{"compound": "N3RuW2", "space_group": "Cm, monoclinic", "method": "DFT-r2SCAN", "average Ru-site bond length (6 nearest neighbors) [angstrom]": 2.370}